DFT results

r2SCAN on r2SCAN+rVV10 geometries run on surface-hydroxylated m-HfO2(-111) (2.3 OH_t and 2.3 OH_br per nm²), surface Hf atom (bonded to 7 O; 1.6 Å below the adsorbate-free surface's top heavy atom) beside reacted HF (split into F (on Hf) and H (on O)), θ = 0.76 nm⁻² (remark: other products may be lower) finished: Bader atomic charge q(Hf) in the electronic ground state = 2.69 e, final-state partial charge on Hf from Bader analysis, including the charge of the core hole = 2.84 e